First-principles data

| Crystal | Space group | System | Method | Remark | Result |
|---|---|---|---|---|---|
| cubic Al | Fm-3m | stretched along [100] with all other stress components relaxed to a constant 4 GPa hydrostatic pressure, stress and strain in excess of their hydrostatic values | r²SCAN | - | transverse strain (perpendicular to the load and to [010], at 1% tensile strain) -0.3 %; transverse strain (perpendicular to the load and to [010], at 2.5% tensile strain) -0.7 %; transverse strain (perpendicular to the load and to [010], at 5% tensile strain) -1.4 %; transverse strain (perpendicular to the load and to [010], at 7.5% tensile strain) -1.9 %; transverse strain (perpendicular to the load and to [010], at 10% tensile strain) -2.4 %; transverse strain (perpendicular to the load and to [010], at 12.5% tensile strain) -2.8 % |
| LiTaO3 | R3c | LiNbO3-type structure, in tension along [10-10], other stresses relaxed | r²SCAN | - | transverse strain (along [-12-10], at 10% tensile strain) -0.8 % |
| cubic Mo | Im-3m | stretched along [111] with all other stress components relaxed to a constant 4 GPa hydrostatic pressure, stress and strain in excess of their hydrostatic values | r²SCAN | - | transverse strain (perpendicular to the load and to [1-10], at 15% tensile strain) -4.3 %; transverse strain (perpendicular to the load and to [1-10], at 17.5% tensile strain) -4.9 %; transverse strain (perpendicular to the load and to [1-10], at 20% tensile strain) -5.5 %; transverse strain (perpendicular to the load and to [1-10], at 22.5% tensile strain) -6.0 %; transverse strain (perpendicular to the load and to [1-10], at 25% tensile strain) -6.7 %; transverse strain (perpendicular to the load and to [1-10], at 27.5% tensile strain) -7.4 % |
| cubic AlRu | Pm-3m | [110] compression with full transverse and shear relaxation | r²SCAN | run without spin, though a magnetic state lies lower at the highest stress; past the first instability in r2SCAN | transverse strain (perpendicular to the load and to [001], at 12% compressive strain) 2.6 %; transverse strain (perpendicular to the load and to [001], at 14% compressive strain) 3.6 %; transverse strain (perpendicular to the load and to [001], at 15% compressive strain) 4.1 %; transverse strain (perpendicular to the load and to [001], at 16% compressive strain) 4.8 % |